Simulation summary

Ti<sub>3</sub>Sn<sub>7</sub>O<sub>20</sub> (space group Amm2) | HSE06 | calculated smallest valence-to-conduction band separation at the same k-point 3.28 eV | calculated electronic band gap E<sub>g</sub> with SOC included 3.28 eV
ordered ZnSe<sub>0.75</sub>S<sub>0.25</sub> (space group R3m) | HSE06 | calculated smallest valence-to-conduction band separation at the same k-point 2.53 eV